DFT results

Within GW (G₀W₀@PBE), AlAsGa3P3 in Cm (biaxial ε∥ = +3%, (010) plane) is found to have a calculated minimum direct band gap of 1.928 eV. WMoO6 (tungsten molybdenum oxide) in Amm2 (at 6 GPa) was studied in PBE, where its mean electronic dielectric constant ε∞ equals 6.094 and its directionally averaged long-wavelength refractive index equals 2.469. Within PET-OMat-S (machine-learned potential), the Fe-Co-Pd compound FeCoPd2 in F-43m is found to have a softest optical mode frequency at q = 0 (negative if unstable) of 136.8 1/cm. A sheet of InSe (indium selenide) was studied in PBEsol, where its valence band maximum below the vacuum level equals 5.9 eV.